| Formula | Space group | System | Theory | Remark | Result |
|---|---|---|---|---|---|
| Mg2ZnSTe2(11-20) slab | P3m1 | 6.5 Å film | PET-OMAD-S (machine-learned potential) | - | surface energy per unit area 0.3 J/m² |
| ordered ZnTe0.5Se0.5 | P-4m2 | - | GGA-PBE | - | energy of mixing ΔE_mix (reference states: ZnTe and ZnSe, both in space group F-43m) 21.99 meV atom⁻¹ |
| ordered Sc0.8Al0.2N(010) slab | Immm | 4.4 Å film | r²SCAN | - | surface energy per unit area 1.2 J/m² |
| NbWSe3Te | P3m1 | tantalum at the niobium position, 1 in 4 | GGA-PBEsol | doubtful: the average over energy may be far from the value at the Fermi level itself, and can even change the other way | density of states N(E) averaged over approximately EF ± 0.4 eV 0.464 states/eV per atom |